ordered NiSCl0.5I0.5 (Pmm2)
functional: rev-vdW-DF2
formation energy: -0.5 eV atom⁻¹

AgAu8In3 (R3m)
functional: r²SCAN
formation energy: 0.0 eV atom⁻¹

SbAlPAs (Pmm2)
functional: r²SCAN
formation energy: 0.0 eV atom⁻¹

D0a MoNi3
functional: LDA
remark: doubtful: it includes the strain energy of another functional's geometry
formation energy: -0.1 eV atom⁻¹

Ca2PdPt5Al4 (Cmmm)
functional: r2SCAN-L
formation energy: -1.0 eV atom⁻¹

FeZn12 (Im-3)
functional: HSE06
remark: doubtful: it includes the strain energy of another functional's geometry
formation energy: 0.1 eV atom⁻¹

Sr2HfPbSe6 (P4mm)
functional: optPBE-vdW
formation energy: -1.0 eV atom⁻¹

SnW3S7Te (P3m1)
functional: rVV10
formation energy: -0.5 eV atom⁻¹